First-principles data

HfZrSi2C4 (Cm) | PBEsol | mean distance from Hf to its 4 nearest neighbours 2.178 Å | mean distance from Zr to its 4 nearest neighbours 2.187 Å
monoclinic CuHf2 (No. 12) | PBEsol | mean distance from Hf to its 4 nearest neighbours 2.767 Å